## amorphous TiO2 with 4.1 OH per nm², reaction O-H* + Ru(EtCp)2 → O-Ru(EtCp)* + EtCpH (Ru(EtCp)2 = bis(ethylcyclopentadienyl)ruthenium) at a full inhibitor layer of aniline (bound by aniline + OH* → C6H6N* + H2O; 2.7 per nm²), less one molecule per cell,, 1.46 nm² cell
rev-vdW-DF2//r²SCAN+rVV10 results
remark: not checked against measurements; one patch of a glass that a learned potential made; the separated products may be too high
energy of the separated products relative to the separated reactants: 0.66 eV

## dissociation step *CHCCHC(C)CHC → *CCHC(C)CHC + *CH on the (10-11) facet of Ru
r²SCAN+rVV10//rev-vdW-DF2 results
remark: not checked against measurements
ΔE_rxn (species adsorbed separately): -1.11 eV

## the reaction acac* + HCOOH* → Hacac* + HCOO* on Mo(321), Hacac: acetylacetone (enol), acac: acetylacetonate
RPBE//rev-vdW-DF2 results
remark: not checked against measurements
ΔE_rxn (species adsorbed separately): -0.47 eV

## clean (110)-oriented InAs surface, reaction Te (adatom) + As (top layer) → Te (top layer) + As (adatom) (an adatom's exchange into the top layer), 1.57 nm² slab cell
rev-vdW-DF2//r²SCAN+rVV10 results
remark: not checked against measurements
ΔE_rxn: 0.34 eV
reaction energy to the product, at the best site found: 0.28 eV

## a-HfO2 slab with 6.7 surface OH per nm², reaction HfI4 → HfI3* + I*, lateral cell area: 1.19 nm²
ωB97M-V//r²SCAN+rVV10 results
remark: not checked against measurements; one patch of a glass that a learned potential made
reaction energy before product desorption, relative to the separated reactants: -2.79 eV

## elementary step SiC* -> C* + Si* on the Rh(211) surface
RPBE//rev-vdW-DF2 results
remark: not checked against measurements
ΔE_rxn (species adsorbed separately): -0.94 eV

## dissociation of Ni(CO)4* into Ni(CO)3* and CO* on the Ni/Si-terminated NiSi(111) surface precovered with 5.2 Si atoms per nm², simulation cell of 1.16 nm² in the surface plane
RPBE//rev-vdW-DF2 results
remark: this method puts whole depositions too far uphill; the surface itself rearranges; an adsorbed state may be short-lived
ΔE_rxn (species adsorbed separately): -1.63 eV

## Si(100)-(2×1), with one F on each dimer atom, etch step (*Si)2(*SiF)CF + F2(g) → (*Si)(*SiF)CF2 + *SiF (F2 breaking the C-Si back bond; C in place of the reacting Si atom), 1.18 nm² cell
HSE06-D3(BJ)//r²SCAN+rVV10 results
remark: not checked against measurements
ΔE_rxn from isolated reactants to product: -5.33 eV

## the reaction CH3CH2O* → CH3CHO* + H* on Cu(111)
rev-vdW-DF2 results
remark: not checked against measurements
ΔE_rxn (species adsorbed separately): 0.69 eV

## WOI3* → WOI2* + I* on the Si-terminated tetragonal WSi2(112) surface
RPBE//rev-vdW-DF2 results
remark: this method puts whole depositions too far uphill; the surface itself rearranges
ΔE_rxn (species adsorbed separately): -0.88 eV

## the reaction Ti(N(CH3)2)(NH3)* → Ti(HN(CH3)2)(NH2)* on N/Ti-terminated TiN(100)
RPBE//rev-vdW-DF2 results
remark: this method puts whole depositions too far uphill
ΔE_rxn (species adsorbed separately): -0.24 eV

## amorphous SiO2 with 4.1 OH per nm², reaction O-H* + O-InMe2* → (O)2InMe* + CH4 (later ligand exchange; following O-H* + InMe3 → O-InMe2* + CH4; the grafted In is bonded to one O of the surface), 1.45 nm² cell
RPBE//r²SCAN+rVV10 results
remark: not checked against measurements; one patch of a glass that a learned potential made
ΔE to the non-interacting products (reaction energy): -0.40 eV
pre-desorption reaction energy (to adsorbed products): -0.08 eV

## bare W(110) slab, reaction HBpin → C6H12BO2* + H* (by C-H scission; HBpin = pinacolborane), lateral cell area: 1.13 nm²
rev-vdW-DF2//r²SCAN+rVV10 results
remark: not checked against measurements
reaction energy before product desorption, relative to the separated reactants: -2.22 eV

## the reaction Mo((CH3)3CNH)((CH3)3CN)(NH2)* → Mo((CH3)3CNH2)((CH3)3CN)(NH)* on Mo/N-terminated β-Mo2N(001)
r²SCAN+rVV10//rev-vdW-DF2 results
remark: this method puts whole depositions too far uphill; the program warned about an electronic state
ΔE_rxn (species adsorbed separately): 0.94 eV

## (CH3)2NNH2(ads) → CH3N(CH3)NH(ads) + H(ads) on ε-TaN(10-11) (N termination)
RPBE//rev-vdW-DF2 results
remark: not checked against measurements
ΔE_rxn (species adsorbed separately): -1.14 eV

## cyclo[CH2CH2CH2CHCH]* → cyclo[CH2CH2CHCHCH]* + H* on Co/Si-terminated CoSi2(110)
RPBE//rev-vdW-DF2 results
remark: not checked against measurements
ΔE_rxn (species adsorbed separately): 0.75 eV